CdSc3N (Pm-3m)
functional: BLYP
volume: 18.4 Å³ per atom

monoclinic Si3C2 (Cm), under biaxial strain of +0.8% in the (001) plane
functional: DFT-HSE06
calculated band gap: 0.00 eV

trigonal Hf3C2N (P-3m1), shear strain of +3.6% between the [0001] and [1-100] directions
functional: SevenNet-0 (machine-learned potential)
lowest optical phonon at the zone centre (negative if imaginary): 84.20 cm⁻¹

LaCu2B2C (I4/mmm)
functional: vdW-DF-cx
calculated band gap: 0.00 eV

orthorhombic RbSc2Cl7 (Cmmm)
functional: DFT-r2SCAN
remark: doubtful
hole mass (harmonic mean over directions): 2.158 m_e

Na2MgZnB2N4 (C222)
functional: PET-OMat-S (machine-learned potential)
formation energy: -0.55 eV per atom

Ca2AgCuS4 (C2/m)
functional: DFT-r2SCAN
remark: without LO-TO splitting
highest zone-center phonon frequency: 314 cm⁻¹

AuCu7 (Fm-3m)
functional: PET-OMat-S (machine-learned potential)
bulk modulus: 142 GPa

tetragonal ZrV2N3 (P4/mmm)
functional: DFT (LDA)
remark: doubtful: it includes the strain energy of another functional's geometry
formation energy: -1.48 eV per atom

cubic HfPdAgAl (F-43m), under 10 GPa
functional: DFT (LDA)
density of states within about 0.2 eV of the Fermi level: 0.369 states/eV per atom
mean Fermi velocity: 5.333 10⁵ m/s

tetragonal MgY2Ag (P4/mmm)
functional: PET-MAD-S 1.6 (machine-learned potential)
elastic constant C44: 35.00 GPa
Poisson's ratio (Hill average): 0.297
longitudinal speed of sound in a polycrystal: 4.026 km/s
transverse speed of sound in a polycrystal: 2.164 km/s
elastic Debye temperature: 243.6 K

rhombohedral AgTaF6 (R-3m)
functional: DFT-HSE06
calculated band gap: 5.71 eV

monoclinic TaMo5 (P2/m)
functional: DFT-HSE06
density of states within about 0.2 eV of the Fermi level: 0.400 states/eV per atom

Ti2AlN (R-3m)
functional: BLYP
density of states within about 0.2 eV of the Fermi level: 0.516 states/eV per atom
mean Fermi velocity: 2.942 10⁵ m/s

orthorhombic Hg2ZnSeTe2 (Imm2), -3.6% [100] uniaxial strain
functional: DFT-r2SCAN
longest distance from Se to its first shell of neighbours: 2.698 Å
mean transverse strain: 1.167 %

monoclinic AlGa2P2Sb (Cm)
functional: PET-OMAD-S (machine-learned potential)
elastic Debye temperature: 352.2 K